Calculated properties

monoclinic HfO2 (P21/c), Si on Hf's site, net spin 1 μB at charge -1 and 0 μB at charge -2
functional: DFT (r2SCAN)
remark: the host also self-traps holes; such energies were too low in their lab check
classical (Franck-Condon) emission energy for radiative hole capture at charge -2: 3.21 eV